Simulation summary

Calculations on the lead tin zirconium oxide Pb2SnZr3O9 [P-3m1, No. 164] (cell parameters taken from Pb2SnTi3O9) with r2SCAN+rVV10 yield a directional harmonic mean hole mass ⟨1/m_h*⟩⁻¹ of 0.394 m0. With DFT (PBEsol), we obtain for beta-quartz SiO2 (remark: doubtful) a directional harmonic mean hole mass ⟨1/m_h*⟩⁻¹ of 2.971 m0. With DFT-LDA, we obtain for the indium aluminum oxide InAlO3 [R3m, No. 160] (remark: doubtful) a directional harmonic mean hole mass ⟨1/m_h*⟩⁻¹ of 2.405 m0. With r2SCAN meta-GGA, we obtain for the gold yttrium telluride AuYTe2 [P3m1, No. 156] a directional harmonic mean hole mass ⟨1/m_h*⟩⁻¹ of 0.120 m0. Calculations on beta-SiBr4 (+0.75% [001] uniaxial strain) with rev-vdW-DF2 yield a directional harmonic mean hole mass ⟨1/m_h*⟩⁻¹ of 2.501 m0, an E_strain of -0.020 meV/atom and a stress along the uniaxial loading direction (positive for tension) of 0.083 GPa. With PBE+U, we obtain for the scandium bismuth iron oxide ScBi2FeO6 [R3, No. 146] (+1% equibiaxial strain in (0001)) a directional harmonic mean hole mass ⟨1/m_h*⟩⁻¹ of 1.676 m0 and a maximum local spin moment of 4.239 Bohr magnetons. Calculations on ordered W0.25Mo0.75SSe [Pm, No. 6] (+2% biaxial strain in (001), no Poisson relaxation) with GFN1-xTB (tight binding) (remark: doubtful: it relaxed to a cell whose proportions differ from the given one's by over 8%) yield a directional harmonic mean hole mass ⟨1/m_h*⟩⁻¹ of 0.960 m0, an E_strain of 8.326 meV/atom and an average in-plane stress (tensile positive) of 3.434 GPa. With DFT-LDA, we obtain for Li5PS4Cl2 [Amm2, No. 38] (-1.5% [010] uniaxial strain) a directional harmonic mean hole mass ⟨1/m_h*⟩⁻¹ of 1.205 m0, an E_strain of 0.648 meV/atom and a stress along the uniaxial loading direction (positive for tension) of -0.653 GPa. With DFT (PBE), we obtain for GaMnS2I [P2/m, No. 10] a directional harmonic mean hole mass ⟨1/m_h*⟩⁻¹ of 0.416 m0 and a maximum local spin moment of 4.353 Bohr magnetons. Calculations on the calcium scandium niobium oxide Ca2ScNbO6 [P4/mmm, No. 123] with DFT (PBE) (remark: doubtful) yield a directional harmonic mean hole mass ⟨1/m_h*⟩⁻¹ of 1.388 m0. Calculations on Sn3GeSi2N8 [Pm] (-3.6% biaxial strain in the (001) plane, other dimensions held) with DFT (PBEsol) (remark: doubtful) yield a directional harmonic mean hole mass ⟨1/m_h*⟩⁻¹ of 1.660 m0 and an E_strain of 31.36 meV/atom. Calculations on MoTe4Br [P-1] with PBE+D3(BJ) (remark: doubtful) yield a directional harmonic mean hole mass ⟨1/m_h*⟩⁻¹ of 0.743 m0. Calculations on Ga3AlN4 [Amm2] (+2% uniaxial strain along [010]) with DFT (PBE) yield a directional harmonic mean hole mass ⟨1/m_h*⟩⁻¹ of 0.452 m0. With PW91, we obtain for GeSnO4 [Cmmm] a directional harmonic mean hole mass ⟨1/m_h*⟩⁻¹ of 1.412 m0, an arithmetic mean of the Voigt and Reuss shear moduli of 100.8 GPa, a polycrystalline Young's modulus (Hill) of 258.5 GPa, a ν_VRH of 0.282, an aggregate compressional wave velocity V_P of 7.256 km/s and a transverse wave speed c_T in a polycrystalline solid of 3.998 km/s. Calculations on InGa3Se4 [Cm] with PBE+D3(BJ) yield a directional harmonic mean hole mass ⟨1/m_h*⟩⁻¹ of 0.173 m0. With DFT (PBEsol), we obtain for ordered Mg0.2Zn0.8O [R3m, No. 160] a directional harmonic mean hole mass ⟨1/m_h*⟩⁻¹ of 0.539 m0. With PBE+D3(BJ), we obtain for InGaS2 [P-6m2] a directional harmonic mean hole mass ⟨1/m_h*⟩⁻¹ of 0.356 m0, an arithmetic mean of the Voigt and Reuss shear moduli of 19.08 GPa, a polycrystalline Young's modulus (Hill) of 47.77 GPa, an elastic tensor component C11 of 88.23 GPa and an elastic tensor component C12 of 28.20 GPa. Calculations on TlGeI3 [R3m, No. 160] with DFT-LDA yield a directional harmonic mean hole mass ⟨1/m_h*⟩⁻¹ of 0.110 m0. With RPBE, we obtain for the magnesium bismuth titanium oxide MgBi2TiO6 [R3, No. 146] (+1.6% biaxial strain in (0001), no Poisson relaxation) (remark: doubtful) a directional harmonic mean hole mass ⟨1/m_h*⟩⁻¹ of 1.561 m0. With PBE+D3(BJ), we obtain for ordered W0.5Mo0.5S1.75Se0.25 [P3m1, No. 156] (+2% equibiaxial strain in (0001)) (remark: doubtful: the gap is so narrow that the bands may be inverted) a directional harmonic mean hole mass ⟨1/m_h*⟩⁻¹ of 0.754 m0. Calculations on BAlAsBi [P3m1, No. 156] with PBE+D4 (remark: doubtful: the gap is so narrow that the bands may be inverted) yield a directional harmonic mean hole mass ⟨1/m_h*⟩⁻¹ of 0.087 m0. With revTPSS, we obtain for BSbO4 [P6422] (remark: doubtful) a directional harmonic mean hole mass ⟨1/m_h*⟩⁻¹ of 2.541 m0. With DFT-LDA, we obtain for ordered YTa0.5Nb0.5O4 [C2, No. 5] (-2.25% equibiaxial strain in (100)) (remark: doubtful) a directional harmonic mean hole mass ⟨1/m_h*⟩⁻¹ of 2.086 m0. With r2SCAN+D4, we obtain for ordered AlTe0.25Se0.25S0.5 [P3m1, No. 156] a directional harmonic mean hole mass ⟨1/m_h*⟩⁻¹ of 0.312 m0. Calculations on ordered In0.2Ga0.4Al0.4As [Cm, No. 8] (+2% biaxial strain in (001), no Poisson relaxation) with r2SCAN+D3(BJ) yield a directional harmonic mean hole mass ⟨1/m_h*⟩⁻¹ of 0.156 m0. With revPBE+D3(BJ), we obtain for ordered MgSe0.8Te0.2 [I-4m2, No. 119] a directional harmonic mean hole mass ⟨1/m_h*⟩⁻¹ of 0.700 m0. With DFT (PBE), we obtain for KYTi2O6 [Amm2] (on the lattice of KLaTi2O6) a directional harmonic mean hole mass ⟨1/m_h*⟩⁻¹ of 1.415 m0. With DFT (PBEsol), we obtain for a two-dimensional (2D) nanosheet of WSSe (+2% uniaxial strain along the shortest lattice vector) a directional harmonic mean hole mass ⟨1/m_h*⟩⁻¹ of 0.413 m0, an E_strain of 4.445 meV/atom and a σ_2D (uniaxial, tensile positive) of 2.517 N/m. Calculations on ordered PbS0.25Se0.25Te0.5 [Pm, No. 6] with r2SCAN meta-GGA (remark: doubtful) yield a directional harmonic mean hole mass ⟨1/m_h*⟩⁻¹ of 0.147 m0. Calculations on the scandium indium nitride Sc5In2N7 [R-3m, No. 166] with DFT (PBE) yield a directional harmonic mean hole mass ⟨1/m_h*⟩⁻¹ of 0.406 m0. Calculations on SnC3Si [R3m, No. 160] with DFT-LDA yield a directional harmonic mean hole mass ⟨1/m_h*⟩⁻¹ of 0.392 m0. Calculations on K3LuI6 [Fm-3m] with r2SCAN+rVV10 (remark: doubtful) yield a directional harmonic mean hole mass ⟨1/m_h*⟩⁻¹ of 1.311 m0.